With DFT (PBE), we obtain for monoclinic Pd₂Ni₂GeSi₃ in Pm, #6 (uniaxially strained by +0.75% along [001]) a D(E) averaged from about 0.2 eV below to about 0.2 eV above E_F of 0.342 states/eV per atom, an E_strained − E_unstrained of 0.309 meV per atom and a longitudinal stress in uniaxial tension (+) or compression (−) of 0.871 GPa.
Calculations on cubic SiSn in Pm3̄m, #221 with DFT-LDA yield a D(E) averaged from about 0.2 eV below to about 0.2 eV above E_F of 0.552 states/eV per atom and a mean Fermi velocity ⟨v_F⟩ of 13.65 10⁵ m/s.
Calculations on tetragonal Au₃La in P4/mmm, #123 with r2SCAN meta-GGA yield a D(E) averaged from about 0.2 eV below to about 0.2 eV above E_F of 0.396 states/eV per atom, a mean Fermi velocity ⟨v_F⟩ of 7.051 10⁵ m/s, a G_Hill of 12.27 GPa, a modulus of elasticity (Hill average) of 35.12 GPa, an elastic stiffness constant C11 of 109.1 GPa and an elastic stiffness constant C12 of 72.95 GPa.
Calculations on VAl3 in I4/mmm (on the lattice of NbAl3) with DFT (PBE) yield a D(E) averaged from about 0.2 eV below to about 0.2 eV above E_F of 0.224 states/eV per atom and a mean Fermi velocity ⟨v_F⟩ of 2.053 10⁵ m/s.
With DFT (PBE), we obtain for a 2D sheet of Nb₂CO₂ a D(E) averaged from about 0.2 eV below to about 0.2 eV above E_F of 0.203 states/eV per atom.
Calculations on orthorhombic Ni₂InSb in Immm, #71 (at a pressure of 8 GPa) with RPBE yield a D(E) averaged from about 0.2 eV below to about 0.2 eV above E_F of 0.514 states/eV per atom and a mean Fermi velocity ⟨v_F⟩ of 4.591 10⁵ m/s.
With DFT (PBEsol), we obtain for rhombohedral TiBiFe₂O₆ in R3, #146 a D(E) averaged from about 0.2 eV below to about 0.2 eV above E_F of 0.779 states/eV per atom, a degree of spin polarisation around E_F of 17.95 % and a largest on-site spin moment of 3.540 μB.
Calculations on cubic palladium monosilicide in F4̄3m, #216 (at a pressure of 12 GPa) with RPBE yield a D(E) averaged from about 0.2 eV below to about 0.2 eV above E_F of 0.416 states/eV per atom and a mean Fermi velocity ⟨v_F⟩ of 10.14 10⁵ m/s.